DFT results

1. N-decorated V_O near the interface between SiO2 and the polar Al0.25Ga0.75N surfaces, amorphous SiO2 on Al0.25Ga0.75N(0001) (metal polarity), interface 1, 1.0 Å into the SiO2: HISS (remark: one site in one model; the same calculation in HSE06 missed its lab check) thermodynamic charge transition level ε(+3/+2) referenced to the Al0.25Ga0.75N valence band maximum 0.05 eV, thermodynamic charge transition level ε(+2/+1) referenced to the Al0.25Ga0.75N valence band maximum 1.07 eV, thermodynamic charge transition level ε(+1/0) referenced to the Al0.25Ga0.75N valence band maximum 1.92 eV, thermodynamic charge transition level ε(0/-1) referenced to the Al0.25Ga0.75N valence band maximum 3.20 eV
2. homogeneous gas-phase silylation step CoCl2 + Si2H6 → Co(SiH3)Cl + SiH3Cl: transition-state theory with Eckart tunneling on ωB97M-V//ωB97X-D3(BJ) (remark: not checked against measurements) decadic logarithm of the reaction rate constant in cm³ per molecule per second at 100 °C in the high-pressure limit -25.1, decadic logarithm of the reaction rate constant in cm³ per molecule per second at 200 °C in the high-pressure limit -22.6, decadic logarithm of the reaction rate constant in cm³ per molecule per second at 300 °C in the high-pressure limit -21.0, decadic logarithm of the reaction rate constant in cm³ per molecule per second at 400 °C in the high-pressure limit -19.8
3. Si(100)-(2×1) with one OH and one H coadsorbed on each dimer in a non-alternating arrangement along the row, Ta atom (bonded to 5 F, and to O of the surface) of intact adsorbed TaF5, coverage = 0.85/nm2: r2SCAN ΔSCF on r2SCAN+rVV10 geometries (remark: not checked against measurements; the surface is metastable, as it has a lower form; less sure, as electrons probably drifted into a level that the hole pulls down; less sure for a transition metal in a compound) Ta 4f7/2 XPS peak shift in binding energy, referenced to Ta with 5 bonded F neighbours in TaF5 vapour -3.76 eV, final-state relaxation contribution to the Ta 4f7/2 chemical shift from tantalum bonded to 5 fluorine atoms in the free TaF5 molecule -2.71 eV
4. gaseous GaC10H17N2, the monomer of Ga2(C9H14N2)2(Me)2 (C9H14N2 has SMILES CC(C)(C)[N-]Cc1ccc[n-]1), from the solid, SG C2/c, 4 formula units in the primitive cell, packing transferred from the Al analogue (hypothetical): rev-vdW-DF2 dipole moment μ 3.81 D
5. Mo_Al defect near the interface between amorphous Al2O3 and the amorphous InGaZnO4 beneath it, distance to interface 2 = 0.6 Å, in a-Al2O3, O coordination number 4: TASK (remark: one site in one model; includes a wider rearrangement of the stack; not converged with the cell's size; the same calculation in HSE06 missed its lab check) (+2/+1) charge transition level above the VBM of amorphous InGaZnO4 2.10 eV
6. niobium (110) surface, bare before adsorption, with 4.3 × 10¹⁴ F atoms/cm² adsorbed, removal of one surface atom as NbF3(g), 0.92 nm² slab cell: RPBE//r2SCAN+rVV10 (remark: not checked against measurements; an upper bound) energy of removal at the most favourable site found, using surface ligands where any are needed 5.47 eV
7. a-GaZnO (Ga:Zn = 1:2), O atom (bonded to 1 Ga and 3 Zn; 2.46 Å from the defect) at an O vacancy holding two H (charge +2; as one H on metal and a hydroxyl; the missing O was bonded to 2 Ga and 1 Zn; nearest metals Ga at 1.9 Å, Ga at 1.9 Å, Ga at 2.9 Å, Zn at 3.0 Å and Zn at 3.3 Å): HSE06 on r2SCAN geometries (remark: such values missed their lab check; a learned potential made the glass) electric quadrupole coupling constant C_Q of the O-17 nucleus 3.09 MHz
8. bare θ-TaN(0001), ending in Ta, surface Ta atom (bonded to H and 3 N, and to O and C of the adsorbate; level with the adsorbate-free surface's top heavy atom) beside reacted acetic acid (split into C2H3O (on Ta), O (on Ta) and H (on Ta)), coverage 1.12 per nm²: r2SCAN ΔSCF on r2SCAN+rVV10 geometries (remark: its lab check passed, but had no case like this; the surface is metastable, as it has a lower form; other products may be lower) ΔEB(Ta 4f7/2) relative to the substrate line -0.49 eV, ΔBE_initial(Ta 4f7/2) vs. substrate peak -0.10 eV, relaxation contribution to the Ta 4f7/2 chemical shift with respect to the substrate peak -0.39 eV
9. GaN (wurtzite), Mg content 16.7% and Si content 16.7% of cation sites, (0001) thin film, 0% epitaxial strain, one Ga32Mg8Si8N48 SQS supercell, lowest unconstrained path found for ferroelectric switching of 48 f.u.: DFT (r2SCAN) (remark: not checked against measurements) polarization switching barrier 95.9 meV per formula unit
10. beta-silicon nitride, point defect P_Si, 1E20 defects/cm3 of charge -3, P shifted off its lattice site (interstitial-like, adjacent vacancy), no phonon scattering by carriers, direction-averaged: HSE06 (partly with r2SCAN force constants) + T-matrix and Boltzmann transport (remark: the same calculation in r2SCAN missed its lab check on dopants that give free carriers; the defect's scattering is probably a little low; may not be converged in the phonon mesh; this method makes the pure crystal's conductivity far too high) lattice thermal conductivity at 300 K with defect scattering from force-constant changes only 84.4 W m⁻¹ K⁻¹
11. zinc-blende ZnTe, point defect Bi_Zn: hybrid DFT (HSE06) (remark: spin-orbit coupling matters here, and is left out) (0/+) CTL above the VBM 1.51 eV, (0/+) CTL below the CBM 0.81 eV, (−/0) CTL above the VBM 1.85 eV, (−/0) CTL below the CBM 0.47 eV
12. zinc-blende gallium arsenide (F-43m, cubic), N_As-S_As pair, charge 0, spin 1/2, about Cs symmetry, nucleus: Ga with 4 As at 2.45 to 2.47 Å, 7.57 Å from the atom with the most spin: r2SCAN on HSE06 geometries (remark: this charge is never the stable one; probably depends on the cell's size; rough, as it's sensitive to the k-mesh; the isotropic part lacks core polarization; in a test radical the isotropic part was over 25% off the all-electron value) ⁶⁹Ga isotropic hyperfine coupling 101 MHz, axial hyperfine coupling constant b of ⁶⁹Ga (with A∥ = a + 2b) 2.08 MHz